Calculated properties

amorphous InGaZnO4, O atom (bonded to 1 In and 2 Ga; 2.43 Å from the defect) at interstitial H (charge -1; as H on metal; nearest metals Zn at 1.8 Å, Ga at 1.8 Å, In at 2.1 Å, In at 2.7 Å and Zn at 3.1 Å)
functional: r²SCAN
remark: not checked against measurements; a learned potential made the glass; usually not the lowest form at this charge; without the cell's charged background, about 0.2 eV higher per unit of positive charge; with the core hole its sign may differ
initial-state chemical shift of the O 1s binding energy from its mean in the defect-free film: -0.13 eV
initial-state chemical shift of the O 1s XPS binding energy from the same atom's defect-free value: -0.26 eV